Q: What does DFT-PBEsol give for the (100) surface of La2Pd2Te (space group P4/mbm) (11.7 Å film)?
A: The mean density of states in a window of roughly ±0.2 eV centred on EF is 0.473 states/eV per atom.

Q: What does DFT-PBEsol give for the (11-20) surface of Sc2O (space group P-3m1) (8.0 Å film)?
A: The mean density of states in a window of roughly ±0.2 eV centred on EF is 1.007 states/eV per atom.